{"compound": "amorphous SiO2 slab carrying 4.1 F atoms per nm² of surface", "system": "etch step (*O)2SiF2 + HF(g) + NH3(g) → (*O)SiF3 + *OH + NH3(g) (HF breaking the Si-O back bond, with NH3 as the proton's relay), 1.45 nm² slab cell, reaction at the Si with starting bonds of 1.56 and 1.58 Å to F and 1.60 and 1.61 Å to O, of which the 1.61 Å one is cleaved", "method": "rev-vdW-DF2//r2SCAN+rVV10", "remark": "not checked against measurements; a lower adsorbed state, with the proton already passed, may exist; one patch of a glass that a learned potential made; one site of one small amorphous model; the surface is metastable, as it has a lower form", "co-adsorption energy of the two reactant molecules (negative if bound) [eV]": -1.27}